DFT results

Compound; Symmetry; Functional; Remark; net spin moment [μ_B/atom]
hexagonal europium(III) oxide; -; DFT-PBEsol; -; 2.40
NbV; Pm-3m; DFT (LDA); doubtful; 0.00